Calculated properties

harmonic transition-state theory on RPBE//rev-vdW-DF2 predicts that the elementary step RhCl(CO)2* → Rh(CO)2* + Cl* on C2H5-covered Rh(111) with 5.0 preadsorbed C2H5 per nm² (periodic surface cell of 1.01 square nanometres) (remark: may be too fast, as any rise to the separated fragments isn't counted) has a log10 of the reactive sticking probability at 300 °C, assuming no blocking by the layer of -7.6.